Calculations on NbWS₄ [P6̄m2, no. 187] with r2SCAN meta-GGA yield an electronic density of states near the Fermi level (within about 0.2 eV) of 0.443 states/eV per atom. Calculations on PtBi2 [P-3m1] (started as P-3m1) with DFT-LDA yield an electronic density of states near the Fermi level (within about 0.2 eV) of 0.596 states/eV per atom and an energy relative to the Pa3̄ phase of 49.69 meV/atom. Calculations on ordered PtGe₀.₅Si₀.₅ [P2₁/m, no. 11] with DFT (PBE) yield an electronic density of states near the Fermi level (within about 0.2 eV) of 0.250 states/eV per atom. With DFT-LDA, we obtain for SnSi4C3Ge2 [R3m] (at 2 GPa) an electronic density of states near the Fermi level (within about 0.2 eV) of 0.131 states/eV per atom. Calculations on SrZrPt₂Bi₂ [R3m, no. 160] (+2.25% biaxial strain in the (0001) plane) with r²SCAN+rVV10 (remark: doubtful) yield an electronic density of states near the Fermi level (within about 0.2 eV) of 0.069 states/eV per atom. Calculations on Li₂CdPb [Fm3̄m, no. 225] (on the lattice of Li2MgPb) with DFT (PBEsol) yield an electronic density of states near the Fermi level (within about 0.2 eV) of 0.324 states/eV per atom and a mean Fermi speed of 10.54 10⁵ m/s. Calculations on AlRe₃ [R3̄m, no. 166] with TPSS yield an electronic density of states near the Fermi level (within about 0.2 eV) of 0.721 states/eV per atom and a mean Fermi speed of 4.743 10⁵ m/s. With SCAN, we obtain for Pd4S [P-421c] an electronic density of states near the Fermi level (within about 0.2 eV) of 0.507 states/eV per atom. Calculations on WCu [R-3m] with DFT (PBEsol) yield an electronic density of states near the Fermi level (within about 0.2 eV) of 0.610 states/eV per atom and a mean Fermi speed of 5.836 10⁵ m/s. Calculations on RuIr [P4/mmm] (+0.75% shear strain between [001] and [110]) with DFT (PBEsol) yield an electronic density of states near the Fermi level (within about 0.2 eV) of 0.884 states/eV per atom, a mean Fermi speed of 6.941 10⁵ m/s, an E_strained − E_unstrained of 0.742 meV/atom and a shear component of the stress tensor of 2.284 GPa. With PBE+D3(BJ), we obtain for HfSe₂ (hafnium(IV) selenide) [P6₃/mmc, no. 194] (remark: doubtful) an electronic density of states near the Fermi level (within about 0.2 eV) of 0.160 states/eV per atom. Calculations on PdNiGeSi [Pmc2₁, no. 26] (+1.2% uniaxial strain along [100]) with DFT-LDA yield an electronic density of states near the Fermi level (within about 0.2 eV) of 0.242 states/eV per atom, an E_strained − E_unstrained of 0.708 meV/atom and a uniaxial stress σ (positive in tension) of 1.376 GPa. With optB88-vdW, we obtain for WTi₃Si₄ [Pmm2, no. 25] (-3% uniaxial strain along [001]) an electronic density of states near the Fermi level (within about 0.2 eV) of 0.510 states/eV per atom. With LAK, we obtain for Ti₂Ru₄AgAl₃ [P4mm, no. 99] (remark: doubtful: the k-mesh, or the interpolation on it, may be too coarse) an electronic density of states near the Fermi level (within about 0.2 eV) of 0.373 states/eV per atom. With rSCAN, we obtain for ZrMoSiGe [Pmmm, no. 47] an electronic density of states near the Fermi level (within about 0.2 eV) of 0.526 states/eV per atom and a mean Fermi speed of 5.705 10⁵ m/s. With WC, we obtain for FeAg [R3̄m, no. 166] (-0.8% biaxial strain in the (10-10) plane) an electronic density of states near the Fermi level (within about 0.2 eV) of 0.926 states/eV per atom, a mean Fermi speed of 3.780 10⁵ m/s, a near-E_F spin polarization of -68.13 % and a largest single-site spin moment (m_max) of 2.886 μ_B.